NbZr2O6 (space group Immm), -2.4% biaxial strain in the (001) plane by DFT (PBEsol) → density of states within about 0.2 eV of the Fermi level 0.580 states/eV per atom
RuNiSi4 (space group R-3m), at 6 GPa by DFT (PBEsol) → density of states within about 0.2 eV of the Fermi level 0.333 states/eV per atom
FeB-type titanium monosilicide (space group Pnma) by DFT (PBEsol) → density of states within about 0.2 eV of the Fermi level 0.298 states/eV per atom
fluorite-type nickel disilicide, +1.2% uniaxial strain along [001] by RPBE → density of states within about 0.2 eV of the Fermi level 0.308 states/eV per atom, mean Fermi velocity 6.874 10⁵ m/s, energy relative to the unstrained cell 0.421 meV/atom, uniaxial stress, positive in tension 0.672 GPa
NaWO2 (space group R-3m) by TPSS → density of states within about 0.2 eV of the Fermi level 0.215 states/eV per atom, mean Fermi velocity 7.052 10⁵ m/s
TiAs (space group P63/mmc), -0.5% uniaxial strain along [1-100] by LDA+SOC → density of states within about 0.2 eV of the Fermi level 0.473 states/eV per atom
In3AlP3As (space group Amm2), on the lattice of In3AlP3Sb by DFT-LDA → density of states within about 0.2 eV of the Fermi level 0.502 states/eV per atom
Nb4CN3 (space group P-3m1), -2.4% biaxial strain in the (11-20) plane by DFT (PBE) → density of states within about 0.2 eV of the Fermi level 0.300 states/eV per atom, energy relative to the unstrained cell 26.43 meV/atom, mean in-plane stress, positive in tension -16.53 GPa